First-principles data

With r2SCAN+D3(BJ), we obtain for a two-dimensional (2D) nanosheet of ReSTe in P1̄ (3 monolayers) an EA of 4.16 eV.
With DFT-r2SCAN, we obtain for a two-dimensional (2D) nanosheet of WMo₄S₁₀ in Cm (2 monolayers) (remark: doubtful) an EA of 4.37 eV.
With HISS, we obtain for a MgCd₂ZnSe₄(112̄0) slab in P3m1 (6.3-Å-thick slab) an EA of 3.46 eV.
Calculations on a Sn₂HgS₃(100) slab in I4/mmm (8.1-Å-thick slab) with DFT (LDA) yield an EA of 3.86 eV.
Calculations on a BaCdOS(112̄0) slab in P6₃mc (4.2-Å-thick slab) with HISS yield an EA of 1.68 eV.
Calculations on a CuInS₂(112̄0) slab in R3m (3.9-Å-thick slab) with DFT (LDA) yield an EA of 4.22 eV. In experiments on CuInS2 (chalcopyrite, I-42d), the electron affinity is 4.04 eV.
Calculations on the (11-20) surface of CdIn4Sb4S in R3m (9.1 Å film) with r2SCAN+D3(BJ)-ATM yield an EA of 3.72 eV.
Calculations on a stannite Ag₂CdGeSe₄(100) slab (5.9-Å-thick slab) with DFT-HSE06 yield an EA of 4.23 eV.